Simulation summary

Cadmium replacing nickel (Cd_Ni) in tetragonal Ni2B (dinickel boride) (I4/mcm, No. 140) (1 out of 16) was studied in PBEsol, where its DOS within ~0.4 eV of E_F equals 0.595 states/eV per atom.
A neutral Zr vacancy (8-fold site) in Zr10Ga3Sb3 (P-62m) (32-atom cell) was studied in PBEsol, where its DOS within ~0.4 eV of E_F equals 0.684 states/eV per atom.
The (11-20) surface of ScPtNiGa (P-6m2) (4.1 Å film) was studied in PBEsol, where its E_vac − E_F equals 4.4 eV.
A neutral B interstitial in Nb5B2As (Fmmm) (32-atom cell) was studied in PBEsol, where its DOS within ~0.4 eV of E_F equals 0.359 states/eV per atom.